r²SCAN gives an O atom (bonded to 1 In and 2 Ga; 3.49 Å from the defect) at an O vacancy holding one H (charge -1; as H on metal; the missing O was bonded to 1 In and 2 Ga; nearest metals Ga at 1.7 Å, Ga at 1.8 Å, In at 2.5 Å, Ga at 3.4 Å and Zn at 3.4 Å) in amorphous InGaZnO4 generated with a cooling rate of 270 K/ps (remark: not checked against measurements; a learned potential made the glass; metals trap two of the electrons, and in HSE06 such forms are almost never as stable as charge +1; includes a lasting rearrangement of the glass; without the cell's charged background, about 0.2 eV higher per unit of positive charge; with the core hole its sign may differ) a ΔEB(O 1s, initial state) with respect to the pristine-film O average of 0.57 eV and an O 1s binding energy shift in the initial-state approximation, relative to the same atom without the defect of 0.11 eV.